Simulation summary

Q: What does r²SCAN give for the (1 1 0) CuNi₄Pt₅ surface (P4/mmm) (7.6 Å slab)?
A: The electron work function is 5.13 eV.